Calculated properties

We ran r²SCAN+rVV10 on the etch step (*N)2(*NH)GaF → the surface without it + GaF(g) (GaF leaving; once the site has reacted with 1 HF) on bare (10-10) surface of GaN (0.99 nm² supercell) and found that its dipole moment change Δμz per cell (z pointing out of the surface, after minus before the step, any volatile product removed) is 0.45 e Å.
We ran optB86b-vdW on r²SCAN geometries on Mg impurity in tetragonal IrO2 (iridium oxide) (P42/mnm) (element-rich limits at μi = μi(pure element) or where a vacancy formation energy reaches zero, other compounds neglected) (remark: not checked against measurements; this route is in doubt) and found that its equilibrium activation energy for diffusion by the interstitial mechanism, relative to its most stable site (Ir-rich limit) is 3.69 eV and its equilibrium activation energy for diffusion by the interstitial mechanism, relative to its most stable site (O-rich limit) is 6.52 eV.